Computed values

Task: estimate the HSE result for the Nb_Hf–S_O center in monoclinic HfO₂ (P2₁/c) (charge -1, spin 1, on the O site with 3 Hf at a mean 2.08 Å, about C1 symmetry, nucleus: O with 3 Hf at 2.12 to 2.23 Å and 1 Nb at 2.17 Å, 2.17 Å from the atom with the most spin).
Answer: isotropic ¹⁷O hyperfine coupling a -0.57 MHz, axial ¹⁷O hyperfine coupling b (A∥ = a + 2b) -2.30 MHz, net spin on the atom (in its Voronoi cell) 0.070 electrons and net p spin on the atom (in its PAW sphere) 0.019 electrons